First-principles data

compound, system, method, remark, "base-10 logarithm of the per-site net rate in s⁻¹ at 150 °C, assuming no competing reactions", "base-10 logarithm of the per-site net rate in s⁻¹ at 250 °C, assuming no competing reactions", "base-10 logarithm of the per-site net rate in s⁻¹ at 350 °C, assuming no competing reactions"
bare W(110), "reaction Hf(NEtMe)4 → C12H31HfN4* + H* (by C-H scission; Hf(NEtMe)4 = tetrakis(ethylmethylamido)hafnium) at a full inhibitor layer of ethanol (bound by EtOH → C2H5O* + ½ H2; 6.7 per nm²), 1.48 nm² cell, gas at 10 Pa", transition-state theory on optB88-vdW//r²SCAN+rVV10, "not checked against measurements; an unconfirmed saddle; assumes that the H is carried off; the inhibitors move aside, over an unknown barrier; with estimated vibrations", -26.1, -22.5, -20.0